Calculated properties

1. cubic InSb (indium(III) antimonide) [F-43m], under [111] uniaxial tensile stress: r²SCAN separation of the indium–antimony neighbours most extended by the load at 0% applied tensile strain 2.840 Å, separation of the indium–antimony neighbours most extended by the load at 1% applied tensile strain 2.854 Å, separation of the indium–antimony neighbours most extended by the load at 2.5% applied tensile strain 2.877 Å, separation of the indium–antimony neighbours most extended by the load at 5% applied tensile strain 2.919 Å, separation of the indium–antimony neighbours most extended by the load at 7.5% applied tensile strain 2.970 Å, separation of the indium–antimony neighbours most extended by the load at 10% applied tensile strain 3.027 Å